Computed values

Formula; Symmetry; Case; Theory; Remark; Result
Sn–N bond cleavage in Sn(OH)₃-NHSn(OH)₃ (a cluster model of an oxidized tin nitride surface) by OH⁻ in aqueous solution; -; 1 M etchant, +3 explicit H2O, hydrolytic cleavage; r²SCAN-D4/SMD//B3LYP-D4; "this method missed its lab check; includes the metal's uptake of water; the metal may hold too few waters; forms with a further bridge, which can be much lower, were left out"; "Gibbs energy of the reactant complex relative to the separated reactants (25 °C) -152.3 kJ/mol; Gibbs energy of the transition state relative to the separated reactants (Sn-N breaks, 25 °C) -97.8 kJ/mol; Gibbs energy of the product complex relative to the separated reactants (25 °C) -151.5 kJ/mol"
monoclinic AlAu; P2₁/m, no. 11; Al self-interstitial (Alᵢ), most favourable hollow-site position identified, excluding dumbbell configurations, for the cell choice with β = 92°; r²SCAN; -; relaxation volume (96-site supercell) 17.6 Å³
reaction SiH* → H* + Si* on Sc/Si-terminated ScSi(010) (axes c < a < b); -; -; harmonic transition-state theory on optB88-vdW//rev-vdW-DF2; "the same calculation in rev-vdW-DF2 missed its lab check on barriers; the program warned about an electronic state"; "log10 of the forward rate constant in s⁻¹ (200 °C) 8.9; log10 of the forward rate constant in s⁻¹ (300 °C) 9.6; log10 of the forward rate constant in s⁻¹ (400 °C) 10.1; log10 of the backward rate constant in s⁻¹ (300 °C, per site at unit coverages) 7.7"
reaction of adsorbed cyclo[C(CHCH₂)CHCHCHCHCH] with adsorbed O to adsorbed cyclo[C(CHCH)CHCHCHCHCH] and OH on Mo(321); -; -; RPBE//rev-vdW-DF2; -; activation barrier from the separately adsorbed reactants 1.62 eV
orthorhombic TiSi₂; Fddd, no. 70; freestanding (001) thin film (t = 1.07 nm), a < b < c setting, 5 atomic planes, ordered O adatoms on the top face, coverage 5.1 nm⁻²; PBEsol on rescaled r²SCAN geometries; not checked against measurements; adsorption energy per O atom (against ½ O2, negative if bound, without zero-point energy) -3.60 eV
Si(111), with one H on each top Si atom; -; "etch step (*Si)SiF3 + H2O(g) → *SiH + SiF3(OH)(g) (H2O breaking the last Si-Si back bond; once the site has reacted with 2 HF), 1.15 nm² cell"; RPBE//r²SCAN+rVV10; not checked against measurements; "adsorption energy before reaction (negative if bound) 0.02 eV; reaction energy (from the separated reactants to the separated products) -1.63 eV; reaction energy (from the separated reactants to the adsorbed products, before desorption) -1.41 eV; desorption energy of the gaseous product -0.22 eV"
aqueous [Co(NH₃)₅(H₂O)]³⁺ ion; -; octahedral structure, 2S + 1 = 1; B3LYP-D4/C-PCM with no outer waters; -; highest harmonic wavenumber 3788 cm-1
bare TiN(100) versus amorphous Si3N4 with 4.3 NH2 and 4.3 NH per nm²; -; "initial uptake of (2,4-dimethylpentadienyl)(ethylcyclopentadienyl)ruthenium after the inhibitor butanethiol (100 Pa; a layer with a one-molecule gap in each cell wherever it stays), precursor at 10 Pa"; transition-state theory on rev-vdW-DF2//r²SCAN+rVV10 (no better than guessing on published processes); "this method missed its lab check on sticking probabilities; first steps on ideal surfaces, not a film's selectivity; one patch of a glass that a learned potential made; the limits are for a further step that takes 1 s or no time; the slab has a lower form; this approach missed its lab check on selectivity; uptake on Si3N4 may be too low; uptake on TiN(100) may be too low"; "lower limit of log10 of the uptake rate on TiN(100) over that on Si3N4 (150 °C) -68.1; lower limit of log10 of the uptake rate on TiN(100) over that on Si3N4 (250 °C) -50.3; lower limit of log10 of the uptake rate on TiN(100) over that on Si3N4 (350 °C) -43.2; upper limit of log10 of the uptake rate on TiN(100) over that on Si3N4 (150 °C) -54.5; upper limit of log10 of the uptake rate on TiN(100) over that on Si3N4 (250 °C) -45.2; upper limit of log10 of the uptake rate on TiN(100) over that on Si3N4 (350 °C) -39.0"
H-covered GaN(0001); -; reaction H* + H* → H2(g) (recombinative desorption) at two neighbouring top atoms (Al-H and Ga-H), H on three top atoms in four, 1.05 nm² cell; transition-state theory on RPBE//r²SCAN+rVV10; "r2SCAN+rVV10 missed its lab check on barriers; the products lie above the transition state"; "log10 of the rate constant of crossing the barrier in s⁻¹ (700 °C) 4.5; log10 of the rate constant of crossing the barrier in s⁻¹ (900 °C) 6.1; log10 of the rate constant of crossing the barrier in s⁻¹ (1100 °C) 7.2"
tetragonal V₂La₃N₆; I4/mmm, no. 139; geometry optimized at the r²SCAN level; r²SCAN+SOC; -; "product ρλ of resistivity and mean free path (constant mean free path, along a) 22.1 ×10⁻¹⁶ Ω m²; product ρλ of resistivity and mean free path (constant mean free path, along c) 216 ×10⁻¹⁶ Ω m²; product ρλ of resistivity and mean free path (constant mean free path, from the conductivity's mean over directions) 31.6 ×10⁻¹⁶ Ω m²"
beta-Si3N4; P63/m; C on Si's site next to Ge on Si's site, charge -2, atom: C with 3 N at 1.48 to 1.51 Å and 1 Si at 1.94 Å, part of the defect; PBEsol ΔSCF on r²SCAN geometries; such values missed their lab check; core-level C 1s binding-energy shift (relative to C on Si's site at charge 0) -4.40 eV
B in place of Al at the 180° domain wall on (10-10) in wurtzite AlN; -; the zigzag inversion boundary IDB*, charge 0, one defect per 93 Å² of wall; LDA on r²SCAN+rVV10 geometries; not checked against measurements; "binding energy to the wall (positive if they attract) 0.137 eV; size of its energy difference between the two domains 0.000 eV"
gaseous [(GaH3)2]⁺; -; doublet, in loosely held pieces, cation of: gallium trihydride dimer; ωB97X-D3(BJ); -; "lowest Hirshfeld spin population on one H atom 0.00; highest Hirshfeld spin population on one H atom 0.07"
substitutional F at the O site in amorphous In₂O₃; -; O site, originally CN = 3 with r(O–In) = 2.09, 2.10, 2.17 Å; HSE06 (relaxed in HSE06); "a learned potential made the glass; not checked against measurements; one site in one model"; "reaction energy of filling the O vacancy (negative if favourable) (from ½F2, charge 0 when empty and +1 when filled, Fermi level at the conduction band minimum) -5.10 eV; reaction energy of filling the O vacancy (negative if favourable) (from ½F2, charge +2 when empty and +1 when filled, Fermi level at the conduction band minimum) -4.30 eV"
transition state 2 of the aqueous-phase GeH₂(OH)-SnH₃ + HF reaction (Ge–Sn scission, cluster model of GeSn); -; "3 further explicit waters, etchant at 1 mol/L, associative path; at this point: Ge-Sn breaks and H transfer"; B3LYP-D4/C-PCM; -; "Ge-Sn distance (bond to the leaving group) 3.637 Å; magnitude of the imaginary frequency 515 cm-1"
gaseous SnH3I; -; name: trihydridoiodotin; PBE0-D3(BJ)//ωB97X-D3(BJ); "not checked against measurements; probably a little low, as the bonds to iodine come out too short"; anion vertical detachment energy 2.13 eV